Calculations on a Zn atom (bonded to 4 O; 3.07 Å from the defect) at an O vacancy holding one H (charge -1; as H on metal; the missing O was bonded to 2 In, 1 Ga and 1 Zn; nearest metals In at 2.0 Å, In at 2.2 Å, Zn at 2.5 Å, Ga at 3.0 Å and Zn at 3.1 Å) in amorphous In-Ga-Zn oxide (In:Ga:Zn = 2:1:3) with r2SCAN (remark: such values missed their lab check; a learned potential made the glass; metals trap two of the electrons, and in HSE06 such forms are almost never as stable as charge +1) yield an electric quadrupole interaction constant C_Q(⁶⁷Zn) of -16.6 MHz and a ηQ of 0.61.

Calculations on a Zn atom (bonded to 4 O; 3.28 Å from the defect) at an O vacancy with one H 2.6 Å away (charge -1; as H on metal; the missing O was bonded to 1 Ga and 2 Zn; the metals nearest to the vacant site are Zn at 1.4 Å, Zn at 1.5 Å, Zn at 1.8 Å, Ga at 2.5 Å and Zn at 2.9 Å) in a-GaZnO (Ga:Zn = 1:5) with LAK on r²SCAN geometries (remark: such values missed their lab check; a learned potential made the glass; it may ionize in a larger cell; metals trap two of the electrons, and in HSE06 such forms are almost never as stable as charge +1) yield an electric quadrupole interaction constant C_Q(⁶⁷Zn) of 12.4 MHz.

With HSE06 on r²SCAN geometries, we obtain for a Zn atom (bonded to 3 O and 1 H; to 4 O without the defect; 1.66 Å from the defect) at an O vacancy with one H 3.4 Å away (charge -1; as H on metal; the missing O was bonded to 4 Zn; the metals nearest to the vacant site are In at 1.8 Å, Zn at 1.9 Å, Zn at 1.9 Å, Zn at 2.7 Å and Zn at 3.1 Å) in a-InZnO (In:Zn = 1:3) (remark: such values missed their lab check; a learned potential made the glass; it may ionize in a larger cell; metals trap two of the electrons, and in HSE06 such forms are almost never as stable as charge +1) an electric quadrupole interaction constant C_Q(⁶⁷Zn) of 16.1 MHz.

Calculations on a Zn atom (bonded to 4 O at 1.93 to 2.07 Å) in a-InZnO (In:Zn = 2:1) (non-defective cell, melt-quench realization 3) with r²SCAN with semicore states (remark: such values missed their lab check; a learned potential made the glass) yield an electric quadrupole interaction constant C_Q(⁶⁷Zn) of 27.1 MHz.

Calculations on a Zn atom (bonded to 4 O at 1.92 to 2.04 Å) (the highest in coupling of 3 such) in a-In–Ga–Zn–O with cation ratio In:Ga:Zn = 5:1:3 (non-defective cell, melt-quench realization 5) with r²SCAN with semicore states (remark: such values missed their lab check; a learned potential made the glass) yield an electric quadrupole interaction constant C_Q(⁶⁷Zn) of 33.8 MHz.

Calculations on a Zn atom (bonded to 4 O; 3.62 Å from the defect) at an O vacancy (charge +2; the missing O was bonded to 4 Zn; nearest metals Zn at 1.9 Å, Zn at 2.1 Å, Zn at 2.4 Å, Zn at 3.0 Å and Zn at 3.3 Å) in a-GaZnO (Ga:Zn = 1:2) with r2SCAN (remark: such values missed their lab check; a learned potential made the glass) yield an electric quadrupole interaction constant C_Q(⁶⁷Zn) of 16.1 MHz and a ηQ of 0.86.

With LAK on r²SCAN geometries, we obtain for a Zn atom (bonded to 4 O at 1.94 to 2.01 Å) (the lower in coupling of 2 such) in a-InZnO (In:Zn = 1:5) (non-defective cell, melt-quench realization 6) (remark: such values missed their lab check; a learned potential made the glass; the sign means little, as η is near 1) an electric quadrupole interaction constant C_Q(⁶⁷Zn) of -12.5 MHz.

With r²SCAN with semicore states, we obtain for a Zn atom (bonded to 4 O at 1.88 to 2.08 Å) in a-In–Ga–Zn–O with cation ratio In:Ga:Zn = 3:2:1 (non-defective cell, melt-quench realization 7) (remark: such values missed their lab check; a learned potential made the glass) an electric quadrupole interaction constant C_Q(⁶⁷Zn) of -24.3 MHz.

With HSE06 on r²SCAN geometries, we obtain for a Zn atom (bonded to 4 O; 2.53 Å from the defect) at an O vacancy (charge +2; the missing O was bonded to 2 In and 2 Zn; nearest metals In at 2.4 Å, In at 2.4 Å, Zn at 2.5 Å, Zn at 2.5 Å and Zn at 2.8 Å) in a-InZnO (In:Zn = 1:2) (remark: such values missed their lab check; a learned potential made the glass; includes a lasting rearrangement of the glass) an electric quadrupole interaction constant C_Q(⁶⁷Zn) of -14.2 MHz.

With HSE06 on r²SCAN geometries, we obtain for a Zn atom (bonded to 4 O; 3.43 Å from the defect) at interstitial H (charge -1; as H on metal; nearest metals Zn at 1.7 Å, In at 1.9 Å, Zn at 2.9 Å, Zn at 3.3 Å and Zn at 3.4 Å) in a-InZnO (In:Zn = 1:1) (remark: such values missed their lab check; a learned potential made the glass; usually not the lowest form at this charge; includes a lasting rearrangement of the glass) an electric quadrupole interaction constant C_Q(⁶⁷Zn) of -28.2 MHz.

Calculations on a Zn atom (bonded to 4 O at 1.98 to 2.18 Å) in a-In–Ga–Zn–O with cation ratio In:Ga:Zn = 1:3:2 (non-defective cell, melt-quench realization 8) with r²SCAN with semicore states (remark: such values missed their lab check; a learned potential made the glass) yield an electric quadrupole interaction constant C_Q(⁶⁷Zn) of -14.2 MHz.

Calculations on a Zn atom (bonded to 4 O at 1.92 to 2.08 Å) in a-In–Ga–Zn–O with cation ratio In:Ga:Zn = 2:3:1 (non-defective cell, melt-quench realization 6) with r²SCAN with semicore states (remark: such values missed their lab check; a learned potential made the glass) yield an electric quadrupole interaction constant C_Q(⁶⁷Zn) of 22.8 MHz.

With HSE06 on r²SCAN geometries, we obtain for a Zn atom (bonded to 5 O; 3.96 Å from the defect) at an O vacancy (charge +2; the missing O was bonded to 2 In and 2 Zn; nearest metals In at 2.2 Å, Zn at 2.5 Å, Zn at 2.5 Å, Zn at 2.9 Å and Zn at 3.2 Å) in a-In–Ga–Zn–O with cation ratio In:Ga:Zn = 5:1:6 (remark: such values missed their lab check; a learned potential made the glass; includes a lasting rearrangement of the glass) an electric quadrupole interaction constant C_Q(⁶⁷Zn) of -8.7 MHz.

Calculations on a Zn atom (bonded to 4 O; 3.41 Å from the defect) at an O vacancy (charge +2; the missing O was bonded to 2 In and 1 Ga; nearest metals Ga at 2.1 Å, In at 2.2 Å, In at 2.3 Å, In at 3.1 Å and Zn at 3.4 Å) in a-In–Ga–Zn–O with cation ratio In:Ga:Zn = 3:1:1 with LAK on r²SCAN geometries (remark: such values missed their lab check; a learned potential made the glass) yield an electric quadrupole interaction constant C_Q(⁶⁷Zn) of 35.6 MHz.

With r2SCAN, we obtain for a Zn atom (bonded to 5 O; 3.55 Å from the defect) at an O vacancy (charge 0; the missing O was bonded to 2 In, 1 Ga and 1 Zn; nearest metals Ga at 1.6 Å, In at 1.9 Å, Zn at 2.3 Å, In at 2.7 Å and Ga at 3.0 Å) in a-In–Ga–Zn–O with cation ratio In:Ga:Zn = 1:1:2 (remark: such values missed their lab check; a learned potential made the glass; includes a lasting rearrangement of the glass) an electric quadrupole interaction constant C_Q(⁶⁷Zn) of 17.1 MHz and a ηQ of 0.84.

With r²SCAN with semicore states, we obtain for a Zn atom (bonded to 4 O at 1.89 to 2.14 Å) in a-In–Ga–Zn–O with cation ratio In:Ga:Zn = 1:1:4 (non-defective cell, melt-quench realization 5) (remark: such values missed their lab check; a learned potential made the glass) an electric quadrupole interaction constant C_Q(⁶⁷Zn) of -30.7 MHz.

Calculations on a Zn atom (bonded to 5 O; 3.35 Å from the defect) at interstitial H (charge -1; as H on metal; nearest metals Ga at 1.5 Å, Ga at 2.7 Å, Ga at 2.8 Å, Ga at 3.2 Å and Zn at 3.4 Å) in amorphous Ga-Zn oxide (Ga:Zn = 5:1) with LAK on r²SCAN geometries (remark: such values missed their lab check; a learned potential made the glass; usually not the lowest form at this charge) yield an electric quadrupole interaction constant C_Q(⁶⁷Zn) of 19.9 MHz.

With HSE06 on r²SCAN geometries, we obtain for a Zn atom (bonded to 4 O; 3.10 Å from the defect) at interstitial H (charge +1; as a hydroxyl; nearest metals Ga at 2.4 Å, Zn at 2.5 Å, Ga at 2.6 Å, Zn at 3.1 Å and Zn at 3.1 Å) in amorphous Ga-Zn oxide (Ga:Zn = 1:1) (remark: such values missed their lab check; a learned potential made the glass; includes a lasting rearrangement of the glass) an electric quadrupole interaction constant C_Q(⁶⁷Zn) of 30.8 MHz.

With r²SCAN with semicore states, we obtain for a Zn atom (bonded to 5 O at 1.91 to 2.22 Å) in a-In–Ga–Zn–O with cation ratio In:Ga:Zn = 2:1:2 (non-defective cell, melt-quench realization 6) (remark: such values missed their lab check; a learned potential made the glass) an electric quadrupole interaction constant C_Q(⁶⁷Zn) of 29.5 MHz.

Calculations on a Zn atom (bonded to 4 O at 1.93 to 2.02 Å) (the lower in coupling of 2 such) in a-In–Ga–Zn–O with cation ratio In:Ga:Zn = 1:3:6 (non-defective cell, melt-quench realization 7) with LAK on r²SCAN geometries (remark: such values missed their lab check; a learned potential made the glass) yield an electric quadrupole interaction constant C_Q(⁶⁷Zn) of 10.3 MHz.

Calculations on a Zn atom (bonded to 5 O; 3.61 Å from the defect) at an O vacancy (charge 0; the missing O was bonded to 2 Ga and 1 Zn; nearest metals Ga at 1.5 Å, Ga at 1.6 Å, Zn at 2.2 Å, Zn at 3.6 Å and Zn at 3.6 Å) in a-In–Ga–Zn–O with cation ratio In:Ga:Zn = 1:4:1 with LAK on r²SCAN geometries (remark: such values missed their lab check; a learned potential made the glass) yield an electric quadrupole interaction constant C_Q(⁶⁷Zn) of 22.6 MHz.

Calculations on a Zn atom (bonded to 4 O; 2.48 Å from the defect) at interstitial H (charge +1; as a hydroxyl; nearest metals Zn at 2.4 Å, Zn at 2.5 Å, Zn at 2.7 Å, Zn at 2.8 Å and Ga at 3.1 Å) in a-In–Ga–Zn–O with cation ratio In:Ga:Zn = 3:1:2 with HSE06 on r²SCAN geometries (remark: such values missed their lab check; a learned potential made the glass) yield an electric quadrupole interaction constant C_Q(⁶⁷Zn) of -36.5 MHz.

Calculations on a Zn atom (bonded to 5 O at 1.93 to 2.46 Å) in a-GaZnO (Ga:Zn = 2:1) (non-defective cell, melt-quench realization 7) with LAK on r²SCAN geometries (remark: such values missed their lab check; a learned potential made the glass) yield an electric quadrupole interaction constant C_Q(⁶⁷Zn) of -14.8 MHz.

With LAK on r²SCAN geometries, we obtain for a Zn atom (bonded to 4 O at 1.90 to 2.06 Å) in a-In–Ga–Zn–O with cation ratio In:Ga:Zn = 4:1:1 (non-defective cell, melt-quench realization 5) (remark: such values missed their lab check; a learned potential made the glass) an electric quadrupole interaction constant C_Q(⁶⁷Zn) of -22.8 MHz.